crystal & system & theory & shortest Hf-O bond distance [angstrom] & maximum bond distance r$_{max}$(Hf–O) [angstrom] & surface–adsorbate Hf–C bond length [angstrom] & surface–adsorbate Hf–Zn bond length [angstrom] \\
\hline
hydroxylated m-HfO$_2$($\bar{1}$11) slab with 2.3 singly coordinated and 2.3 bridge-bonded OH groups per nm² of surface & surface Hf atom (bonded to 6 O, and to C and Zn of the adsorbate; 1.6 Å below the adsorbate-free surface's top heavy atom) beside intact adsorbed ZnMe2, areal coverage of 0.76 per square nanometer & r2SCAN+rVV10 & 2.02 & 2.23 & 2.58 & 2.86 \\